Computed values

- TiTa2 (I4/mmm), Sn_Ta defect, 1-in-18 replacement: OFR2 (remark: doubtful: it includes the strain energy of another functional's geometry) substitutional energy -1.10 eV
- SrTeO4 (strontium tellurate) (C2/c), (001) facet, 6.2 Å thick film: DFT-LDA E_vac − E_CBM 5.23 eV
- NbBSe (R-3m): vdW-DF-C09 DOS within ~0.2 eV of E_F 0.246 states/eV per atom
- Li2RaGeTe3Se (Cm): r²SCAN average volume per atom 31.9 Å^3/atom
- MgCdZn3Te5 (R3m): GGA-PBEsol C13 28.65 GPa, C33 80.73 GPa, C44 15.05 GPa, Hill-averaged Poisson ratio 0.323, aggregate compressional wave velocity V_P 3.585 km/s, transverse elastic wave velocity in the polycrystal 1.832 km/s
- CoPtCu2 (I-4m2): MACE-MPA-0 (machine-learned potential) (remark: without LO-TO splitting) highest Γ-point phonon frequency 210 cm-1
- Al2V2O7 (C2/c): GGA-PBEsol transverse elastic wave velocity in the polycrystal 3.887 km/s, Debye temperature Θ_D from the average sound velocity 577.5 K
- BaCu2O2 (I41/amd), Re_Cu defect, with 12.5% rhenium: AK13 computed maximum bandgap in the neighbourhood of the Fermi energy 0.890 eV, computed E_LUMO − E_HOMO 0.890 eV
- Fe5PtPd4 (P4/mmm), Li_Pd defect (site 1 of 2), with 25% lithium: EV93 DOS within ~0.4 eV of E_F 0.703 states/eV per atom, spin polarisation of the electronic states near the Fermi level -59.42 %, net spin magnetisation per cell 15.49 μB, maximum spin magnetic moment on a single atom 2.980 μB
- Ni4Cu3Al (I4/mmm), (100) surface, 9.0 Å film: HSE (remark: doubtful: it includes the strain energy of another functional's geometry) surface energy per unit area 1.89 J m-2
- ordered CdS0.6Te0.4 (Imm2): LMBJ hole effective mass (harmonic mean over directions) 0.544 m₀
- HfCoSi (Pnma), Al_Co defect, 1-in-8 replacement: HSE DOS within ~0.4 eV of E_F 0.361 states/eV per atom
- LiMnF4 (P21/c): LDA+U maximum spin magnetic moment on a single atom 3.708 μB
- Fe4CoSi (P4/mmm), (101) surface, 10.6 Å film: HSE workfunction 3.84 eV
- Fr3IrF6 (Fm-3m): GGA-PBEsol C11 76.12 GPa, C12 13.10 GPa, C44 -3.24 GPa
- MgHg2STe2 (Cm): HSE lattice parameter along the a axis 14.75 Å, unit cell dimension b 4.478 Å, cell parameter along the c axis 6.250 Å